Relaxed structures from a DFT study of Ag on Si's site at the 30° Shockley partial in Si (Fd-3m)

They can include metastable forms and reference structures, such as a clean host or a free molecule. Learned potentials proposed many of the starting structures, and made any amorphous part.

The defect in the perfect supercell (AgSi575, net moment 1 μB), relaxed in r2SCAN:
576
Lattice="20.0042 -18.8602 0 20.0042 18.8602 0 0 0 15.3993" pbc="T T T"
Si 22.223 -15.721 0
Si 22.227 -13.362 0.002
Si 17.782 -12.574 -0.001
Si 24.45 -12.576 0.006
Si 17.784 -10.217 0.001
Si 24.451 -10.218 0.007
Si 13.337 -9.43 -0.001
Si 20.007 -9.431 0.003
Si 26.675 -9.43 0.013
Si 13.337 -7.072 0
Si 20.006 -7.073 0.003
Si 26.648 -7.074 0.02
Si 8.89 -6.286 -0.001
Si 15.56 -6.288 0.002
Si 22.228 -6.286 0.005
Si 28.865 -6.277 0.043
Si 8.889 -3.929 -0.001
Si 15.559 -3.931 0.003
Si 22.226 -3.929 0.002
Si 11.112 -3.145 0.001
Si 17.782 -3.146 0.003
Si 24.448 -3.141 0
Si 11.113 -0.788 0.003
Si 17.782 -0.79 0.004
Si 24.448 -0.783 -0.001
Si 6.665 -0.003 0.001
Si 13.336 -0.003 0.004
Si 20.004 -0.002 0.002
Si 6.665 2.353 0.003
Si 13.337 2.354 0.007
Si 20.005 2.355 0.003
Si 8.888 3.135 0.006
Si 15.562 3.133 0.007
Si 22.227 3.143 0
Si 8.889 5.49 0.011
Si 15.564 5.488 0.013
Si 22.227 5.501 0.001
Si 11.111 6.268 0.015
Si 17.784 6.28 0.006
Si 11.12 8.62 0.028
Si 17.785 8.637 0.007
Si 24.45 8.646 -0.002
Si 20.006 9.428 0.002
Si 20.005 11.785 -0.001
Si 13.373 9.306 0.076
Si 13.353 11.601 0.057
Si 18.89 -15.72 1.921
Si 18.892 -13.362 1.923
Si 25.56 -13.363 1.931
Si 14.448 -12.573 1.921
Si 21.115 -12.576 1.927
Si 14.449 -10.216 1.923
Si 21.117 -10.218 1.928
Si 27.783 -10.222 1.938
Si 10.003 -9.428 1.922
Si 16.672 -9.431 1.925
Si 23.339 -9.431 1.932
Si 10.003 -7.071 1.923
Si 16.671 -7.073 1.927
Si 23.33 -7.074 1.935
Si 30.005 -7.083 1.943
Si 12.226 -6.287 1.925
Si 18.894 -6.288 1.929
Si 25.548 -6.284 1.944
Si 32.234 -6.325 1.906
Si 32.227 -3.96 1.868
Si 5.553 -3.928 1.922
Si 12.224 -3.93 1.926
Si 18.893 -3.931 1.928
Si 25.559 -3.927 1.925
Si 34.441 -3.156 1.902
Si 7.777 -3.144 1.924
Si 14.447 -3.145 1.928
Si 21.115 -3.144 1.927
Si 27.781 -3.139 1.921
Si 1.105 -0.79 1.919
Si 7.777 -0.788 1.926
Si 14.447 -0.789 1.93
Si 21.115 -0.787 1.927
Si 27.782 -0.782 1.919
Si 34.445 -0.795 1.907
Si 3.329 -0.003 1.922
Si 10 -0.005 1.929
Si 16.671 -0.006 1.93
Si 23.337 0.001 1.924
Si 30.004 0.002 1.907
Si 36.667 -0.006 1.913
Si 3.331 2.354 1.925
Si 10 2.351 1.932
Si 16.672 2.35 1.934
Si 23.338 2.358 1.924
Si 30.005 2.361 1.913
Si 36.672 2.353 1.917
Si 5.554 3.14 1.928
Si 12.224 3.132 1.935
Si 18.893 3.139 1.929
Si 25.559 3.146 1.921
Si 32.228 3.143 1.914
Si 12.227 5.487 1.942
Si 18.895 5.496 1.931
Si 25.561 5.503 1.922
Si 32.229 5.501 1.918
Si 7.779 6.281 1.934
Si 21.116 6.286 1.927
Si 27.782 6.291 1.92
Si 21.116 8.643 1.927
Si 27.784 8.648 1.922
Si 10.002 9.42 1.942
Si 16.674 9.416 1.935
Si 23.338 9.431 1.924
Si 16.665 11.775 1.917
Si 23.337 11.788 1.923
Si 18.888 12.567 1.922
Si 25.559 12.575 1.922
Si 18.877 14.924 1.909
Si 21.103 15.713 1.916
Si 14.465 6.228 1.964
Si 14.478 8.565 1.988
Si 20.002 -16.505 3.846
Si 22.225 -15.719 3.85
Si 15.559 -13.361 3.845
Si 17.782 -12.575 3.848
Si 11.114 -10.214 3.846
Si 13.338 -9.43 3.848
Si 13.337 -7.072 3.85
Si 8.891 -6.286 3.848
Si 8.889 -3.929 3.849
Si 28.896 -3.932 3.841
Si 35.556 -3.935 3.831
Si 31.122 -3.159 3.805
Si 4.44 -3.144 3.846
Si 24.449 -3.142 3.85
Si 4.442 -0.787 3.847
Si 24.449 -0.784 3.848
Si 31.117 -0.796 3.825
Si 37.781 -0.79 3.839
Si 26.671 0.003 3.845
Si 33.338 -0.004 3.832
Si 26.672 2.361 3.845
Si 33.339 2.354 3.838
Si 22.226 3.144 3.849
Si 28.894 3.147 3.838
Si 35.562 3.141 3.842
Si 28.895 5.505 3.842
Si 24.449 6.289 3.847
Si 31.118 6.289 3.843
Si 24.45 8.646 3.848
Si 26.671 9.436 3.845
Si 20.003 11.785 3.848
Si 26.672 11.792 3.845
Si 15.553 12.567 3.841
Si 22.225 12.573 3.847
Si 22.22 14.93 3.842
Si 17.774 15.712 3.838
Si 20 18.858 3.844
Si 22.227 -13.361 3.852
Si 24.449 -12.575 3.855
Si 17.783 -10.218 3.85
Si 24.45 -10.218 3.857
Si 20.006 -9.432 3.853
Si 26.673 -9.432 3.861
Si 20.003 -7.075 3.855
Si 26.672 -7.074 3.86
Si 15.56 -6.288 3.852
Si 22.223 -6.287 3.86
Si 28.895 -6.289 3.864
Si 15.558 -3.931 3.853
Si 22.227 -3.93 3.852
Si 11.112 -3.145 3.852
Si 17.781 -3.147 3.853
Si 11.112 -0.789 3.854
Si 17.782 -0.79 3.855
Si 6.665 -0.002 3.851
Si 13.335 -0.006 3.856
Si 20.003 -0.002 3.852
Si 6.667 2.355 3.853
Si 13.337 2.35 3.861
Si 20.004 2.355 3.853
Si 8.89 3.14 3.856
Si 15.566 3.118 3.87
Si 8.891 5.497 3.859
Si 15.572 5.466 3.883
Si 22.227 5.501 3.85
Si 11.115 6.28 3.863
Si 17.785 6.279 3.859
Si 11.115 8.637 3.867
Si 17.787 8.638 3.859
Si 13.339 9.417 3.869
Si 20.007 9.428 3.854
Si 13.333 11.776 3.855
Si 32.226 -3.93 5.744
Si 18.892 -15.717 5.771
Si 18.894 -13.36 5.774
Si 25.562 -13.36 5.78
Si 14.448 -12.573 5.77
Si 21.117 -12.574 5.777
Si 14.449 -10.216 5.773
Si 21.118 -10.217 5.778
Si 27.786 -10.216 5.786
Si 10.003 -9.427 5.771
Si 16.672 -9.431 5.775
Si 23.341 -9.43 5.782
Si 10.002 -7.071 5.773
Si 16.671 -7.074 5.777
Si 23.341 -7.073 5.782
Si 30.008 -7.072 5.791
Si 12.225 -6.287 5.775
Si 18.893 -6.289 5.78
Si 25.564 -6.286 5.785
Si 32.23 -6.287 5.781
Si 5.554 -3.928 5.771
Si 12.224 -3.93 5.777
Si 18.893 -3.932 5.777
Si 25.562 -3.928 5.773
Si 7.777 -3.143 5.774
Si 14.447 -3.146 5.779
Si 21.114 -3.144 5.776
Si 27.785 -3.142 5.767
Si 34.449 -3.145 5.756
Si 1.109 -0.786 5.769
Si 7.778 -0.786 5.776
Si 14.447 -0.789 5.781
Si 21.115 -0.787 5.776
Si 27.784 -0.784 5.767
Si 34.449 -0.786 5.759
Si 3.332 0 5.773
Si 10.001 -0.001 5.778
Si 16.673 -0.012 5.785
Si 23.336 0.002 5.772
Si 30.007 -0.001 5.75
Si 36.672 -0.001 5.764
Si 16.676 2.342 5.792
Si 3.333 2.357 5.775
Si 10.002 2.356 5.781
Si 23.337 2.359 5.773
Si 30.006 2.359 5.759
Si 36.673 2.357 5.767
Si 5.556 3.143 5.778
Si 12.225 3.14 5.784
Si 18.895 3.139 5.781
Si 25.558 3.148 5.769
Si 32.228 3.145 5.763
Si 12.226 5.498 5.789
Si 18.897 5.497 5.782
Si 25.56 5.505 5.77
Si 32.229 5.502 5.767
Si 7.781 6.286 5.784
Si 14.449 6.282 5.791
Si 21.118 6.285 5.777
Si 27.78 6.298 5.763
Si 14.448 8.642 5.799
Si 21.119 8.643 5.777
Si 27.782 8.652 5.768
Si 10.005 9.43 5.79
Si 16.67 9.429 5.781
Si 23.34 9.431 5.774
Si 16.668 11.786 5.769
Si 23.341 11.789 5.77
Si 18.891 12.573 5.771
Si 25.563 12.576 5.771
Si 18.889 14.931 5.764
Si 21.112 15.717 5.768
Si 20.005 -16.501 7.696
Si 22.228 -15.716 7.7
Si 15.56 -13.357 7.695
Si 22.23 -13.358 7.702
Si 17.783 -12.573 7.698
Si 24.453 -12.572 7.705
Si 11.114 -10.213 7.695
Si 17.785 -10.216 7.701
Si 24.455 -10.214 7.707
Si 13.338 -9.429 7.697
Si 20.008 -9.431 7.703
Si 26.677 -9.427 7.711
Si 13.336 -7.072 7.7
Si 20.008 -7.074 7.704
Si 26.68 -7.069 7.711
Si 8.891 -6.285 7.698
Si 15.559 -6.288 7.702
Si 22.231 -6.287 7.706
Si 28.904 -6.282 7.719
Si 8.889 -3.928 7.699
Si 15.559 -3.931 7.703
Si 22.226 -3.93 7.7
Si 28.896 -3.924 7.694
Si 35.562 -3.924 7.684
Si 4.444 -3.141 7.696
Si 11.112 -3.143 7.701
Si 17.783 -3.15 7.704
Si 24.447 -3.141 7.695
Si 31.117 -3.135 7.667
Si 4.445 -0.784 7.698
Si 11.113 -0.786 7.704
Si 17.785 -0.795 7.707
Si 24.447 -0.783 7.695
Si 31.115 -0.775 7.678
Si 37.785 -0.784 7.69
Si 0 0.001 7.694
Si 6.668 0.001 7.701
Si 13.336 -0.001 7.706
Si 20.005 -0.003 7.702
Si 26.668 0.005 7.689
Si 33.339 0.005 7.683
Si 6.669 2.359 7.703
Si 13.336 2.357 7.71
Si 20.007 2.355 7.704
Si 26.67 2.363 7.691
Si 33.34 2.362 7.688
Si 8.892 3.145 7.706
Si 15.559 3.14 7.71
Si 22.228 3.143 7.7
Si 35.563 3.146 7.692
Si 28.887 3.165 7.674
Si 8.893 5.503 7.709
Si 15.56 5.5 7.715
Si 22.229 5.5 7.701
Si 28.891 5.517 7.685
Si 11.116 6.289 7.713
Si 17.783 6.285 7.706
Si 24.45 6.289 7.697
Si 31.118 6.291 7.691
Si 11.116 8.648 7.717
Si 17.783 8.643 7.705
Si 24.451 8.646 7.698
Si 13.337 9.437 7.726
Si 20.006 9.43 7.701
Si 26.673 9.434 7.696
Si 13.339 11.796 7.712
Si 20.013 11.787 7.69
Si 26.672 11.79 7.697
Si 15.561 12.578 7.697
Si 22.233 12.575 7.693
Si 22.226 14.933 7.693
Si 17.781 15.719 7.689
Si 18.894 -15.714 9.621
Si 18.896 -13.357 9.623
Si 25.566 -13.356 9.63
Si 14.449 -12.57 9.62
Si 21.119 -12.572 9.626
Si 14.45 -10.213 9.623
Si 21.122 -10.215 9.629
Si 27.792 -10.21 9.637
Si 10.003 -9.429 9.621
Si 16.673 -9.43 9.625
Si 23.346 -9.428 9.632
Si 10.002 -7.071 9.623
Si 16.672 -7.073 9.626
Si 23.345 -7.071 9.632
Si 30.02 -7.063 9.65
Si 12.225 -6.287 9.625
Si 18.895 -6.289 9.629
Si 25.569 -6.281 9.633
Si 5.555 -3.927 9.622
Si 12.224 -3.93 9.626
Si 18.895 -3.933 9.628
Si 25.556 -3.924 9.62
Si 32.225 -3.902 9.597
Si 7.778 -3.142 9.624
Si 14.447 -3.145 9.627
Si 21.116 -3.144 9.626
Si 27.775 -3.133 9.613
Si 34.452 -3.134 9.607
Si 1.112 -0.783 9.62
Si 7.779 -0.785 9.626
Si 14.448 -0.788 9.629
Si 21.117 -0.787 9.626
Si 27.778 -0.774 9.613
Si 34.451 -0.777 9.609
Si 3.334 0.003 9.623
Si 10.002 0.001 9.628
Si 16.671 -0.005 9.629
Si 23.338 0.001 9.622
Si 36.675 0.005 9.615
Si 29.986 0.051 9.577
Si 3.336 2.36 9.625
Si 10.003 2.359 9.631
Si 16.672 2.352 9.631
Si 23.339 2.358 9.623
Si 29.995 2.395 9.596
Si 36.675 2.362 9.617
Si 5.559 3.146 9.628
Si 12.225 3.146 9.634
Si 18.894 3.14 9.628
Si 25.561 3.147 9.619
Si 32.228 3.152 9.611
Si 12.226 5.506 9.64
Si 18.895 5.498 9.629
Si 25.561 5.504 9.621
Si 32.23 5.508 9.617
Si 7.784 6.292 9.634
Si 14.449 6.29 9.642
Si 21.117 6.286 9.625
Si 27.783 6.291 9.617
Si 21.118 8.644 9.625
Si 27.784 8.648 9.621
Si 10.01 9.44 9.644
Si 16.674 9.432 9.633
Si 23.339 9.432 9.623
Si 16.696 11.788 9.606
Si 23.339 11.789 9.622
Si 18.912 12.577 9.615
Si 25.561 12.576 9.622
Si 18.894 14.935 9.615
Si 21.116 15.72 9.619
Si 32.238 -6.261 9.65
Si 14.45 8.653 9.65
Si 20.006 -16.499 11.546
Si 22.229 -15.713 11.549
Si 15.561 -13.354 11.545
Si 17.785 -12.571 11.548
Si 11.114 -10.214 11.546
Si 13.337 -9.429 11.548
Si 13.337 -7.072 11.549
Si 8.89 -6.286 11.548
Si 8.889 -3.929 11.549
Si 28.888 -3.905 11.537
Si 35.565 -3.916 11.532
Si 4.443 -3.142 11.547
Si 24.448 -3.14 11.548
Si 31.075 -3.03 11.46
Si 4.444 -0.784 11.548
Si 24.449 -0.783 11.547
Si 37.787 -0.78 11.54
Si 31.092 -0.701 11.494
Si 0.001 0.004 11.544
Si 26.67 0.006 11.542
Si 33.337 0.014 11.53
Si 26.671 2.363 11.544
Si 33.342 2.369 11.537
Si 22.227 3.143 11.549
Si 35.565 3.15 11.542
Si 28.892 3.152 11.538
Si 22.228 5.501 11.55
Si 28.894 5.508 11.543
Si 24.45 6.288 11.547
Si 31.118 6.289 11.544
Si 24.45 8.646 11.547
Si 26.672 9.433 11.546
Si 13.412 11.811 11.523
Si 20.007 11.786 11.548
Si 26.672 11.79 11.547
Si 15.607 12.588 11.537
Si 22.228 12.574 11.547
Si 22.224 14.932 11.546
Si 17.784 15.724 11.539
Si 22.232 -13.356 11.552
Si 24.456 -12.569 11.555
Si 17.785 -10.214 11.55
Si 24.461 -10.21 11.558
Si 20.009 -9.43 11.553
Si 26.688 -9.42 11.564
Si 20.007 -7.073 11.553
Si 26.688 -7.061 11.563
Si 15.56 -6.288 11.551
Si 22.23 -6.286 11.554
Si 28.924 -6.264 11.579
Si 15.559 -3.931 11.552
Si 22.227 -3.928 11.551
Si 11.113 -3.144 11.551
Si 17.782 -3.146 11.552
Si 11.113 -0.787 11.552
Si 17.783 -0.79 11.553
Si 6.668 0.002 11.551
Si 13.336 -0.002 11.554
Si 20.005 -0.002 11.551
Si 6.67 2.36 11.553
Si 13.337 2.355 11.556
Si 20.006 2.355 11.552
Si 8.893 3.147 11.556
Si 15.561 3.135 11.555
Si 8.897 5.507 11.559
Si 15.564 5.491 11.558
Si 11.12 6.3 11.566
Si 17.784 6.282 11.554
Si 17.786 8.64 11.554
Si 11.123 8.664 11.572
Si 20.007 9.429 11.55
Si 13.344 9.457 11.591
Si 32.158 -3.818 13.323
Si 34.416 -3.146 13.439
Si 18.893 -15.715 13.471
Si 18.895 -13.358 13.473
Si 25.564 -13.357 13.48
Si 14.448 -12.572 13.471
Si 21.119 -12.573 13.476
Si 14.449 -10.215 13.473
Si 21.12 -10.215 13.478
Si 27.795 -10.211 13.491
Si 10.002 -9.429 13.472
Si 16.672 -9.43 13.475
Si 23.344 -9.428 13.481
Si 10.002 -7.071 13.473
Si 16.672 -7.073 13.476
Si 23.341 -7.071 13.479
Si 29.951 -7.064 13.541
Si 12.225 -6.287 13.475
Si 18.895 -6.288 13.477
Si 25.565 -6.281 13.482
Si 5.554 -3.928 13.472
Si 12.224 -3.93 13.475
Si 18.893 -3.931 13.477
Si 25.558 -3.924 13.474
Si 7.777 -3.143 13.474
Si 14.447 -3.145 13.477
Si 21.115 -3.144 13.476
Si 27.779 -3.135 13.468
Si 1.108 -0.787 13.47
Si 7.778 -0.786 13.475
Si 14.448 -0.788 13.478
Si 21.116 -0.786 13.476
Si 27.78 -0.777 13.467
Si 34.448 -0.783 13.454
Si 3.331 0 13.473
Si 10.001 -0.002 13.477
Si 16.671 -0.006 13.478
Si 23.338 0.001 13.473
Si 30.001 0.012 13.457
Si 36.671 0.004 13.463
Si 3.334 2.358 13.474
Si 10.002 2.356 13.48
Si 16.672 2.351 13.48
Si 23.338 2.359 13.474
Si 30.002 2.368 13.465
Si 36.674 2.361 13.467
Si 5.557 3.144 13.478
Si 12.225 3.14 13.482
Si 18.894 3.14 13.477
Si 25.56 3.147 13.47
Si 32.228 3.146 13.465
Si 12.227 5.498 13.486
Si 18.895 5.497 13.479
Si 25.561 5.504 13.472
Si 32.229 5.503 13.469
Si 7.785 6.288 13.486
Si 14.454 6.272 13.483
Si 21.117 6.286 13.475
Si 27.782 6.291 13.469
Si 14.458 8.625 13.497
Si 21.117 8.643 13.475
Si 27.783 8.648 13.471
Si 10.024 9.447 13.507
Si 16.676 9.422 13.48
Si 23.339 9.431 13.473
Si 16.674 11.779 13.477
Si 23.338 11.788 13.472
Si 18.894 12.57 13.474
Si 25.56 12.575 13.472
Si 18.885 14.928 13.466
Si 21.109 15.716 13.47
Ag 32.281 -6.216 13.564
Si 31.117 -3.156 15.339
Si 20 -16.508 15.396
Si 15.559 -13.36 15.395
Si 11.114 -10.214 15.396
Si 35.52 -3.959 15.367
Si 28.89 -3.92 15.393
Si 4.441 -3.144 15.396
Si 4.442 -0.787 15.397
Si 31.111 -0.789 15.378
Si 37.773 -0.799 15.387
Si 26.67 0.004 15.394
Si 33.335 -0.006 15.381
Si 26.671 2.362 15.395
Si 33.338 2.354 15.388
Si 35.561 3.142 15.392
Si 28.892 3.15 15.391
Si 28.894 5.507 15.394
Si 24.449 6.288 15.397
Si 31.118 6.289 15.394
Si 26.672 9.433 15.396
Si 26.672 11.79 15.397
Si 15.523 12.536 15.388
Si 22.226 12.573 15.397
Si 22.222 14.93 15.394
Si 17.748 15.698 15.382
Si 19.994 18.852 15.393
